Simulation summary

formula; symmetry; case; theory; remark; result
HfVS4; P-3m1; Lu replacing Hf, site fraction 1/6; rVV10; -; substitutional energy 0.57 eV
CmO2; Fm-3m; -; r2SCAN meta-GGA; doubtful: it includes the strain energy of another functional's geometry; E_f -3.15 eV/atom
Ni2GaGeO6; R3; -; rev-vdW-DF2; -; "DOS near EF (about ±0.4 eV) 0.264 states/eV per atom; spin polarisation of the electronic states near the Fermi level 73.78 %; highest spin magnetic moment among all atomic sites 1.192 Bohr magnetons"
TaRuB; Pmma; neutral B vacancy (9-fold site), 36-atom cell; r2SCAN meta-GGA; -; DOS near EF (about ±0.4 eV) 0.413 states/eV per atom
SrZrO3; Pnma; -; BEEF-vdW; -; "computed largest gap near EF 3.842 eV; computed gap between the highest occupied and lowest unoccupied levels 3.842 eV"
RuSn (110); Pm-3m; 18.1 Å thick film; PET-MAD-S 1.6+D3(BJ) (machine-learned potential); -; surface formation energy 1.60 J m⁻²
WSi2C3 (100); I-4m2; 7.8 Å thick film; GGA-PBEsol; -; surface formation energy 1.97 J m⁻²
Li2TlBiCl6; R-3; Mg replacing Li, site fraction 1/6; MACE-MPA-0 (machine-learned potential); -; substitutional energy -0.20 eV
Fe3Ga2Ge4; Cmcm; -; SevenNet-0 (machine-learned potential); doubtful: it relaxed to a cell whose proportions differ from the given one's by over 8%; E_f -0.11 eV/atom
SrMg2Pt (11-20); R3m; 13.8 Å thick film; r2SCAN meta-GGA; doubtful; DOS near EF (about ±0.2 eV) 0.533 states/eV per atom
Fe2O3; R-3c; Te substituting for Fe, 1 in 16; r2SCAN meta-GGA; -; "a-axis lattice constant 5.116 Å; lattice constant c 13.86 Å; average nearest-neighbor distance at the 6-coordinate dopant site 1.960 Å; lattice volume change on a per-atom basis 21.18 %"
RuIr6Ga; P4/mmm; Ag replacing Ru, site fraction 1/4; GGA-PBEsol; -; "a-axis lattice constant 3.829 Å; lattice constant c 7.667 Å; average nearest-neighbor distance at the 12-coordinate dopant site 2.738 Å; lattice volume change on a per-atom basis 0.663 %"
IrIn2; -; (110) thin film, thickness ≈ 9 Å; r2SCAN meta-GGA; -; work function 4.36 eV
Cr4Fe; I4/m; -; GGA-PBEsol; -; V/N 11.0 Å³/atom
Na4UO5; I4/m; neutral Na vacancy defect, calculated in a cell of 40 atoms; GGA-PBEsol; doubtful: the moment doesn't fit the electron count, so bands are partly filled on this k-mesh; "net spin magnetization integrated over the cell 0.526 Bohr magnetons; highest spin magnetic moment among all atomic sites 0.049 Bohr magnetons"
VTe4; P4/mcc; -; PET-MAD-S 1.6 (machine-learned potential); -; V/N 29.1 Å³/atom
VSnSe4; P-1; -; PBEsol+DMFT; -; "highest long-lived on-site d-electron moment in the paramagnetic (PM) phase 1.014 Bohr magnetons; largest instantaneous d-shell magnetic moment 2.016 Bohr magnetons; quasiparticle mass enhancement factor m*/mb 1.741"
Fe7Co (110); Fmmm; 9.9 Å thick film; GGA-PBEsol; doubtful; "DOS near EF (about ±0.2 eV) 1.477 states/eV per atom; spin polarisation of the electronic states near the Fermi level 0.92 %; highest spin magnetic moment among all atomic sites 2.128 Bohr magnetons"
Sc2Pd2Ga; Immm; -; vdW-DF3-opt1; doubtful: it includes the strain energy of another functional's geometry; E_f -0.84 eV/atom
ScZrSe3; P-6c2; -; GGA-PBEsol; -; "DOS near EF (about ±0.4 eV) 0.306 states/eV per atom; VRH shear modulus G 35.68 GPa; E_VRH 85.26 GPa; second-order elastic constant C11 77.33 GPa; second-order elastic constant C12 25.51 GPa; second-order elastic constant C13 21.96 GPa"
TiIr2RhAl4 (11-20); R-3m; 8.5 Å thick film; r2SCAN meta-GGA; not the ground state; "DOS near EF (about ±0.2 eV) 0.504 states/eV per atom; spin polarisation of the electronic states near the Fermi level 1.95 %"
HgZn3S2Se2; P3m1; neutral S interstitial, 48-atom cell; SOGGA; -; computed gap between the highest occupied and lowest unoccupied levels 0.180 eV
thortveitite-type In2Ge2O7; C2/m; Ru substituting for In, 1 in 6; GGA-PBEsol; -; substitutional energy 3.36 eV
GaSiGe2C3N; Pm; -; HSE06 hybrid DFT; -; E_f 0.00 eV/atom